Simulation summary

Formula & Space group & Case & Theory & Remark & Result \\
\hline
L10 FeNi & P4/mmm & for T = 300 K & r²SCAN & metallic, and in good metals electrons carry most of the heat; the lattice part leaves out scattering by electrons, so may be too high & electronic thermal conductivity by Wiedemann Franz at 300 K (PBEsol) 270 W/(m K); lattice thermal conductivity (a) 42 W/(m K); lattice thermal conductivity (b) 42 W/(m K); lattice thermal conductivity (c) 33 W/(m K) \\
CaGa$_4$O$_7$ & Pmn2$_1$ & - & r²SCAN & - & electronic permittivity 3.09; ionic permittivity 9.47; refractive index 1.76; birefringence 0.015; reflectance below the gap 0.076; electronic polarisability 16.7 Å³ per formula unit \\
Ba2In2O5 & Ima2 & - & r²SCAN & - & highest polar longitudinal frequency 630 cm-1 \\
MoN (molybdenum mononitride) & P6$_3$/mmc & - & r²SCAN & - & mean phonon frequency (Mo) 221 cm-1; mean phonon frequency (N) 512 cm-1 \\
MoO$_6$TiZr & Pc & - & r2SCAN+U and HSE06 & - & electronic permittivity 5.84; ionic permittivity 41.5; refractive index 2.42; birefringence 0.133; reflectance below the gap 0.172; electronic polarisability 15.4 Å³ per formula unit \\
O$_6$Ta$_2$V & P4$_2$/mnm & - & r2SCAN+U & - & thermal pressure at 300 K (a) 2.1 MPa/K; thermal pressure at 300 K (b) 2.1 MPa/K; thermal pressure at 300 K (c) 3.7 MPa/K \\
ordered SrTe$_{0.75}$Se$_{0.25}$ & P2/c & - & r2SCAN+rVV10 & - & mean on site force constant (Sr) 66 N/m; mean on site force constant (Te) 72 N/m; mean on site force constant (Se) 59 N/m \\
Li$_6$WN$_4$ (lithium nitridotungstate) & P4$_2$/nmc & valence-band holes & HSE06+SOC & - & highest power factor over relaxation time (with a coefficient of at least 100 microvolt per K, 300 K) 10 ×10¹⁰ W/(m K² s) \\
CaO$_3$P & P2$_1$/c & for T = 300 K & r²SCAN & - & lattice thermal conductivity 4.1 W/(m K); isotopically pure lattice thermal conductivity 4.1 W/(m K); lattice thermal conductivity in 100 nm grains 3.0 W/(m K); lattice thermal diffusivity 2.2 mm²/s; isochoric heat capacity 1.87 MJ/(m³ K); heat capacity weighted anharmonic linewidth percent of frequency 2.3 \\
AsIn$_3$P$_2$ & Cc & conduction-band electrons & r2SCAN+SOC & - & highest power factor over relaxation time (with a coefficient of at least 100 microvolt per K, 900 K) 4.6 ×10¹⁰ W/(m K² s) \\
AlGa$_2$Te$_3$ & C2/m & - & r2SCAN+rVV10 and r2SCAN & - & hole Frohlich coupling 0.480; hole polaron binding 12 meV; hole polaron mass 0.56 m_e; mean longitudinal polar phonon 25 meV \\
Mg3CdSe4 & P-43m & - & r2SCAN and r2SCAN+rVV10 & signs depend on the cell's orientation & electrons' part of the Pockels coefficient (r41) -1.30 pm/V \\